crystal; theory; remark; log10 of the rate constant in cm³ molecule⁻¹ s⁻¹ (100 °C, high-pressure limit); log10 of the rate constant in cm³ molecule⁻¹ s⁻¹ (200 °C, high-pressure limit); log10 of the rate constant in cm³ molecule⁻¹ s⁻¹ (300 °C, high-pressure limit); log10 of the rate constant in cm³ molecule⁻¹ s⁻¹ (400 °C, high-pressure limit)
gas-phase reaction BBr2Cl + HCl → BBrCl2 + HBr; transition-state theory with Eckart tunneling on ωB97M-V//ωB97X-D3(BJ); this method missed its lab check on rates; -25.1; -22.5; -20.8; -19.6